We ran DFT (PBE) on TlO4Cl (F-43m) (-1.5% biaxial strain parallel to (001)) (remark: doubtful) and found that its hole effective mass (harmonic mean over directions) is 3.373 m_0.
We ran MEAM (force field) on MnCo3 (P2/m) (remark: without LO-TO splitting) and found that its highest phonon wavenumber at q = 0 (without LO–TO splitting) is 263 cm-1.
When Zn3S2Se (P3m1) is calculated with DFT (PBEsol), the lattice parameter a is 3.854 Å, the cell parameter along the c axis is 9.450 Å, the calculated density is 4.633 g/cc, the avg. NN distance r_NN is 2.337 Å, the shortest center-to-vertex distance in the S coordination polyhedron is 2.314 Å and the longest S bond length in the first coordination shell is 2.344 Å.
When Ca2TiMnO6 (P4/mmm) (P = 8 GPa) is calculated with DFT-LDA (remark: not the ground state), the mean atomic volume is 10 Å3/atom.